First-principles data

RPBE predicts that Mg diffusion along the coincidence interface of Cu(111) with O-terminated α-quartz SiO2(0001) (matched at 4:1 surface cells, rotated by 0°, SiO2 strained by 2.8% and 2.8%) (remark: the same calculation in r2SCAN missed its lab check; an idealized interface) has an energy of the Mg_Cu–v_Cu pair above the most favourable Mg configuration there of 0.00 eV and a relative energy of the Mg interstitial or interstitialcy, referenced to the most stable Mg state there of 0.46 eV.